Simulation summary

* Ga1 S4 Se2 Ta4 Te2 [Imm2]: PET-MAD-S 1.6 (machine-learned potential) (remark: doubtful: the cell and its end members may not have kept one structure) Ta4GaTe4S4–Ta4GaSe4S4 mixing energy (F-43m endmembers as reference) 8.375 meV atom⁻¹
* Ga1 S4 Se3 Ta4 Te1 [R3m]: r²SCAN+SOC (remark: doubtful: the cell and its end members may not have kept one structure) Ta4GaTe4S4–Ta4GaSe4S4 mixing energy (F-43m endmembers as reference) 6.057 meV atom⁻¹